DFT results

Formula & Symmetry & Functional & Result \\
\hline
B₂CS & I4̄2d & PET-OMAD-S (machine-learned potential) & elastic tensor component C44 244.8 GPa; polycrystalline Poisson's ratio ν (Hill average) 0.122; longitudinal wave velocity of the polycrystalline aggregate 12.66 km s⁻¹; vt (polycrystal) 8.312 km s⁻¹; Debye temperature derived from elastic moduli 1318 K \\
HfNiPb & F-43m & PET-OMat-S (machine-learned potential) & E_f -0.3 eV per atom \\